Calculated properties

- reduced-density amorphous InGaZnO4 (ρ = 5.53 g cm⁻³), Ga atom (neighbours O at 1.79, 1.82, 1.88 and 1.90 Å; nearest metal In at 2.96 Å; 3.01 Å from the defect) at interstitial H (charge +1; as a hydroxyl; nearest metals In at 2.6 Å, Ga at 2.6 Å, In at 3.0 Å, Ga at 3.0 Å and Zn at 3.5 Å): DFT (r2SCAN) (remark: such values missed their lab check; a learned potential made the glass; includes a lasting rearrangement of the glass) ⁷¹Ga NMR quadrupolar coupling parameter C_Q 22.2 MHz, quadrupole asymmetry parameter η 0.51